Calculated properties

crystal of SnS grown at anion share 0.7 and a temperature of 400 °C, with sodium doping of 10^18.6 per cm³; r2SCAN; decimal logarithm of the hole number density per cubic centimetre: 19.57; acceptor ionization energy: 0.00141 eV; supersaturation Δμ: -0.392 eV
ThZnPN in P3m1; HSE06+D3; computed energy gap: 2.08 eV
DyRu3B2 in P6/mmm; r2SCAN meta-GGA; ΔHf: -0.52 eV per atom
Cs2YbI2Cl2 in I4/mmm; r2SCAN+rVV10; total magnetic moment per atom: 0.00 Bohr magnetons per atom